DFT results

Compound & Symmetry & Functional & Result \\
\hline
triclinic CuNaRbBr4 & P-1, triclinic & r²SCAN+U+rVV10 & electrons per atom (filled shells, Rb 4p) 6.0; band centre from the valence band top (filled shells, Rb 4p) -9.40 eV; electrons per atom (filled shells, Cu 3d) 9.5; band centre from the valence band top (filled shells, Cu 3d) -3.22 eV; electrons per atom (filled shells, Br 4p) 5.6; band centre from the valence band top (filled shells, Br 4p) -1.34 eV \\
orthorhombic Ca4SbNTe & Cmcm, orthorhombic & r²SCAN+rVV10 & electrons per atom (filled shells, Te 5s) 1.8; band centre from the valence band top (filled shells, Te 5s) -11.42 eV; electrons per atom (filled shells, Te 5p) 5.3; band centre from the valence band top (filled shells, Te 5p) -3.10 eV \\
Zr3CoGa3 & C2/m & r2SCAN meta-GGA & electrons per atom (filled shells, Ga 4p) 2.5; band centre from the Fermi level (filled shells, Ga 4p) -2.42 eV \\
sulfohalite (Na6S2O8ClF) & - & r2SCAN meta-GGA & electrons per atom (filled shells, F 2p) 5.8; band centre from the valence band top (filled shells, F 2p) -1.78 eV \\
trigonal NiPbTeO6 & P-31c, trigonal & r²SCAN+U & electrons per atom (filled shells, Te 5s) 0.7; band centre from the valence band top (filled shells, Te 5s) -9.65 eV; electrons per atom (filled shells, Te 5p) 1.2; band centre from the valence band top (filled shells, Te 5p) -5.38 eV; electrons per atom (filled shells, O 2p) 5.0; band centre from the valence band top (filled shells, O 2p) -2.56 eV \\
triclinic K2CoCr4O14·2H2O & P-1, triclinic & r²SCAN+U & electrons per atom (filled shells, K 3p) 6.0; band centre from the valence band top (filled shells, K 3p) -11.29 eV; electrons per atom (filled shells, Co 3d) 7.1; band centre from the valence band top (filled shells, Co 3d) -2.31 eV; electrons per atom (filled shells, Cr 3d) 3.9; band centre from the valence band top (filled shells, Cr 3d) -4.27 eV \\
monoclinic TaCa7Si2N9 & P2_1/m, monoclinic & r2SCAN meta-GGA & electrons per atom (filled shells, Ta 5d) 2.9; band centre from the valence band top (filled shells, Ta 5d) -2.73 eV; electrons per atom (filled shells, Si 3p) 1.1; band centre from the valence band top (filled shells, Si 3p) -3.95 eV; electrons per atom (filled shells, N 2p) 4.6; band centre from the valence band top (filled shells, N 2p) -1.99 eV \\
rhombohedral Pd6Sr2BP & R-3m, rhombohedral & r2SCAN meta-GGA & electrons per atom (filled shells, Pd 4d) 9.4; band centre from the Fermi level (filled shells, Pd 4d) -3.15 eV; electrons per atom (filled shells, B 2p) 2.6; band centre from the Fermi level (filled shells, B 2p) -4.04 eV; electrons per atom (filled shells, P 3p) 3.9; band centre from the Fermi level (filled shells, P 3p) -4.06 eV \\
LaPd9Au3 & C2/m & r2SCAN meta-GGA & electrons per atom (filled shells, Au 5d) 9.7; band centre from the Fermi level (filled shells, Au 5d) -4.37 eV \\
AgBiMo4O14 & I4 & r2SCAN meta-GGA & electrons per atom (filled shells, Mo 4d) 3.4; band centre from the valence band top (filled shells, Mo 4d) -4.57 eV; electrons per atom (filled shells, O 2p) 4.7; band centre from the valence band top (filled shells, O 2p) -3.01 eV \\
monoclinic V2MnAg2Se6 & C2/m, monoclinic & r2SCAN meta-GGA & electrons per atom (filled shells, Ag 4d) 9.8; band centre from the Fermi level (filled shells, Ag 4d) -3.96 eV; electrons per atom (filled shells, Mn 3d) 5.3; band centre from the Fermi level (filled shells, Mn 3d) -3.66 eV; electrons per atom (filled shells, V 3d) 3.7; band centre from the Fermi level (filled shells, V 3d) -1.81 eV \\
tetragonal SnIn3Ag12 & P4/mmm, tetragonal & r2SCAN meta-GGA & electrons per atom (filled shells, Sn 5s) 1.7; band centre from the Fermi level (filled shells, Sn 5s) -7.37 eV; electrons per atom (filled shells, Sn 5p) 3.1; band centre from the Fermi level (filled shells, Sn 5p) -3.29 eV \\
triclinic C14H18ClNO2 & P-1, triclinic & r²SCAN+rVV10 & electrons per atom (filled shells, C 2p) 2.8; band centre from the valence band top (filled shells, C 2p) -5.20 eV; electrons per atom (filled shells, H 1s) 0.7; band centre from the valence band top (filled shells, H 1s) -5.47 eV; electrons per atom (filled shells, O 2p) 4.4; band centre from the valence band top (filled shells, O 2p) -4.35 eV \\
cubic TaAu3Te4 & P-43m, cubic & r²SCAN+rVV10 & electrons per atom (filled shells, Au 5d) 9.7; band centre from the valence band top (filled shells, Au 5d) -4.52 eV; electrons per atom (filled shells, Ta 5d) 4.1; band centre from the valence band top (filled shells, Ta 5d) -2.65 eV; electrons per atom (filled shells, Te 5s) 1.8; band centre from the valence band top (filled shells, Te 5s) -11.61 eV \\
Rb3AgCu2Cl8 & C2/m & r²SCAN+U+rVV10 & electrons per atom (filled shells, Rb 4p) 6.0; band centre from the valence band top (filled shells, Rb 4p) -9.67 eV; electrons per atom (filled shells, Ag 4d) 9.7; band centre from the valence band top (filled shells, Ag 4d) -2.79 eV; electrons per atom (filled shells, Cu 3d) 9.4; band centre from the valence band top (filled shells, Cu 3d) -3.42 eV \\
orthorhombic IrCo5Mn6 & Immm, orthorhombic & r2SCAN meta-GGA & electrons per atom (filled shells, Mn 3d) 5.7; band centre from the Fermi level (filled shells, Mn 3d) -2.16 eV; electrons per atom (filled shells, Co 3d) 7.9; band centre from the Fermi level (filled shells, Co 3d) -1.78 eV; electrons per atom (filled shells, Ir 5d) 8.0; band centre from the Fermi level (filled shells, Ir 5d) -3.40 eV \\
tetragonal Pt7GaGe2Bi2 & I4/mmm, tetragonal & r2SCAN meta-GGA & electrons per atom (filled shells, Ge 4s) 1.5; band centre from the Fermi level (filled shells, Ge 4s) -8.61 eV; electrons per atom (filled shells, Ge 4p) 2.6; band centre from the Fermi level (filled shells, Ge 4p) -3.41 eV; electrons per atom (filled shells, Bi 6s) 1.8; band centre from the Fermi level (filled shells, Bi 6s) -11.07 eV \\
tetragonal Ga3ZnLa4 & I4/mmm, tetragonal & r2SCAN meta-GGA & electrons per atom (filled shells, La 5d) 2.3; band centre from the Fermi level (filled shells, La 5d) -1.77 eV; electrons per atom (filled shells, La 4f) 0.2; band centre from the Fermi level (filled shells, La 4f) -0.90 eV; electrons per atom (filled shells, Zn 3d) 9.9; band centre from the Fermi level (filled shells, Zn 3d) -7.19 eV \\
VCo6Ga5 & Cmmm & r2SCAN meta-GGA & electrons per atom (filled shells, Ga 4p) 2.5; band centre from the Fermi level (filled shells, Ga 4p) -4.60 eV \\
orthorhombic Sn7Ce3 & Cmmm, orthorhombic & r2SCAN meta-GGA & electrons per atom (filled shells, Ce 5d) 2.4; band centre from the Fermi level (filled shells, Ce 5d) -2.50 eV; electrons per atom (filled shells, Ce 4f) 1.2; band centre from the Fermi level (filled shells, Ce 4f) -0.43 eV; electrons per atom (filled shells, Sn 5s) 1.4; band centre from the Fermi level (filled shells, Sn 5s) -7.06 eV \\
tetragonal Pd3Ni4V & I4/mmm, tetragonal & r2SCAN meta-GGA & electrons per atom (filled shells, V 3d) 3.8; band centre from the Fermi level (filled shells, V 3d) -2.58 eV; electrons per atom (filled shells, Ni 3d) 8.8; band centre from the Fermi level (filled shells, Ni 3d) -1.81 eV; electrons per atom (filled shells, Pd 4d) 9.3; band centre from the Fermi level (filled shells, Pd 4d) -3.52 eV \\
Ba2PdAg3 & Fmmm & r2SCAN meta-GGA & electrons per atom (filled shells, Ba 5p) 6.0; band centre from the Fermi level (filled shells, Ba 5p) -13.90 eV; electrons per atom (filled shells, Pd 4d) 9.7; band centre from the Fermi level (filled shells, Pd 4d) -2.10 eV; electrons per atom (filled shells, Ag 4d) 9.9; band centre from the Fermi level (filled shells, Ag 4d) -4.78 eV \\
orthorhombic yttrium disilicate (Y2Si2O7) & Pnma, orthorhombic & r2SCAN meta-GGA & electrons per atom (filled shells, Y 4d) 1.1; band centre from the valence band top (filled shells, Y 4d) -2.72 eV; electrons per atom (filled shells, Si 3p) 0.9; band centre from the valence band top (filled shells, Si 3p) -3.83 eV; electrons per atom (filled shells, O 2p) 5.1; band centre from the valence band top (filled shells, O 2p) -2.27 eV \\
Zr3CuO & Cmcm & r2SCAN meta-GGA & electrons per atom (filled shells, Zr 4d) 3.0; band centre from the Fermi level (filled shells, Zr 4d) -2.01 eV; electrons per atom (filled shells, Cu 3d) 9.6; band centre from the Fermi level (filled shells, Cu 3d) -3.67 eV; electrons per atom (filled shells, O 2p) 4.8; band centre from the Fermi level (filled shells, O 2p) -7.27 eV \\